Calculated properties

C in Fd-3m, W on C's site, neutral, 2 unpaired electrons
functional: DFT-r2SCAN
distance of the tungsten atom from its nominal lattice position: 0.00 Å

beta-gallium sesquioxide in C2/m, monoclinic, substitutional W on the Ga site (W_Ga), Ga_oct site, defect charge +3
functional: DFT-r2SCAN
distance of the tungsten atom from its nominal lattice position: 0.04 Å